gaseous WO3⁺, doublet, cation of: tungsten trioxide
functional: ωB97X-D3(BJ)
harmonic wavenumber (mode 1 of 6 in ascending order): 205 cm-1
harmonic wavenumber (mode 2 of 6 in ascending order): 246 cm-1
harmonic wavenumber (mode 3 of 6 in ascending order): 368 cm-1
harmonic wavenumber (mode 4 of 6 in ascending order): 706 cm-1
harmonic wavenumber (mode 5 of 6 in ascending order): 1030 cm-1
harmonic wavenumber (mode 6 of 6 in ascending order): 1115 cm-1

bixbyite In2O3 [Ia-3], vacancy of O next to interstitial H, charge +1, C1 symmetry, local vibrational mode: the highest of 3
functional: RPBE at r2SCAN's lattice
remark: the H fills the vacancy
harmonic wavenumber: 1069 cm-1

α-cristobalite SiO2(101) with a single-silanol density of 4.9 nm⁻², band of the skeletal bend at CH bonded to two C and Hf (mixed with the bend of CH bonded to two C and Hf; skeletal bend at HfH bonded to five C, N and O; the higher in wavenumber of 2 such; 2 modes per cell) at the reacting site after the step O-Hf(C5H5)(NMe2)2* → O-HfH(C5H5)(NMe2)* + MeN=CH2 (earlier: HfCp(NMe2)3 binds at O-H and loses NMe2 as HNMe2), cell area 1.6 nm²
functional: rev-vdW-DF2
remark: such values missed their lab check in r2SCAN+rVV10; the product may have lower forms
harmonic wavenumber (intensity-weighted mean): 833 cm-1

hydroxylated monoclinic HfO2(-111) with terminal and bridging OH densities of 2.3 and 2.3 nm⁻² respectively, gain peak (mostly the C-N stretch of NH bonded to C and Hf) in the infrared difference spectrum (after less before, reacting groups only, field normal to the surface, 20 cm-1 line width) of the step OH* + aniline → NHPh* + H2O, cell area 1.3 nm²
functional: r2SCAN+rVV10
remark: such values missed their lab check in r2SCAN+rVV10; the product may have lower forms
harmonic wavenumber: 1279 cm-1

(2×1) reconstruction of clean Si(001), band of the Si-H stretch of SiH bonded to C and two Si (one mode per cell) at the reacting site after the step SiH2Cl2(g) → SiHCl2* + H* (at the two atoms of one dimer (bare Si and bare C)), cell area 2.4 nm²
functional: r2SCAN+rVV10
remark: the product may have lower forms
harmonic wavenumber: 2168 cm-1
anharmonic wavenumber (Morse estimate): 2088 cm-1
harmonic wavenumber with D in place of H: 1560 cm-1

diamond-cubic germanium, O(i) center, at the measured lattice, charge 0, C1 but nearly C2 symmetry, local vibrational mode: the highest of 2, an asymmetric Ge-O-Ge stretch
functional: RPBE
harmonic wavenumber (64-site cell, one k-point): 775 cm-1

(0001)-oriented β-Si3N4 with 6.0 NH2 and 6.0 NH surface species per nm², band of the antisymmetric C-H stretch of CH3 bonded to N (the lower in wavenumber of 2 such; 2 modes per cell) at the reacting site after the step N-H* + Hf(NEtMe)4 → N-Hf(NEtMe)3* + HNEtMe, cell area 1.5 nm²
functional: PBEsol
remark: such values missed their lab check in r2SCAN+rVV10; the product may have lower forms
harmonic wavenumber (intensity-weighted mean): 2885 cm-1

InGaZnO4 (IGZO) [P2/m], H(i)–Mg(Zn) pair, Ga and Zn ordered in rows, charge +1, C1 symmetry, local vibrational mode: the highest of 3, mainly a stretch of O-H
functional: r2SCAN
harmonic wavenumber: 3644 cm-1
harmonic wavenumber (D in place of the defect's H): 2645 cm-1
harmonic wavenumber (¹⁸O in place of ¹⁶O at an O 0.97 Å from the defect's H): 3633 cm-1

wurtzite GaN [P63mc], N on Ga's site, charge +2, Cs symmetry, local vibrational mode: the 6th highest of 7, mostly of atoms other than the defect's N, in a phonon gap
functional: r2SCAN
remark: its lab check passed, but had no case like this
harmonic wavenumber: 427 cm-1

4H-silicon carbide [P63mc], H(i)–V(C) pair, 4H polytype, charge 0, Cs symmetry, local vibrational mode: the 2nd highest of 2
functional: HSE06 at r2SCAN's lattice
remark: may lie within the host's longitudinal optical band
harmonic wavenumber (96-site cell, one k-point): 1005 cm-1

gaseous TaS2⁺, singlet, cation of: tantalum disulfide
functional: ωB97X-D3(BJ)
harmonic wavenumber (mode 1 of 3 in ascending order): 202 cm-1
harmonic wavenumber (mode 2 of 3 in ascending order): 589 cm-1
harmonic wavenumber (mode 3 of 3 in ascending order): 613 cm-1

Si0.5Ge0.5(100)-(2×1), with one H on each dimer atom, band of the skeletal bend at Mo bonded to Cl, two O and Si (mixed with the Mo-Cl stretch of Cl bonded to Mo; one mode per cell) at the reacting site after the step Si-H* + MoO2Cl2 → Si-MoO2Cl* + HCl, 1.2 nm² cell
functional: r2SCAN+rVV10
remark: one random arrangement of the alloy; the product may have lower forms
harmonic wavenumber: 323 cm-1
harmonic wavenumber with D in place of H: 323 cm-1

(10-10) face of AlN whose topmost Al atoms each carry one NH2 and whose topmost N atoms each carry one H, band of the bend of NH bonded to Al and Hf (mixed with the symmetric N-C stretch of CH3 bonded to N; the higher in wavenumber of 2 such; one mode per cell) at the reacting site after the step N-H* + Hf(NMe2)4 → N-Hf(NMe2)3* + HNMe2, cell area 0.9 nm²
functional: r2SCAN+rVV10
remark: noisy force constants; the product may have lower forms
harmonic wavenumber: 947 cm-1

OH-terminated α-Al2O3(0001) with 15.3 bridging OH nm⁻², band of the bend of OH bonded to two Al (3 modes per cell) at the reacting site after the step O-H* + SiCl4 → O-SiCl3* + HCl, cell area 1.4 nm²
functional: r2SCAN+rVV10
remark: such values missed their lab check in r2SCAN+rVV10; the product may have lower forms; less sure, as it couples to atoms that were held
harmonic wavenumber (intensity-weighted mean): 859 cm-1
harmonic wavenumber with D in place of H: 687 cm-1

gaseous CoS2⁻, quintet, anion of: cobalt disulfide
functional: ωB97X-D3(BJ)
remark: a ground state's spin is unsure
harmonic wavenumber (mode 1 of 4 in ascending order): 63 cm-1
harmonic wavenumber (mode 2 of 4 in ascending order): 63 cm-1
harmonic wavenumber (mode 3 of 4 in ascending order): 422 cm-1
harmonic wavenumber (mode 4 of 4 in ascending order): 568 cm-1

Cu2O (copper(I) oxide) [Pn-3m], H(i)–Na(Cu) pair, charge 0, C1 but nearly Cs symmetry, local vibrational mode: the 2nd highest of 3
functional: PBEsol at r2SCAN's lattice
harmonic wavenumber: 757 cm-1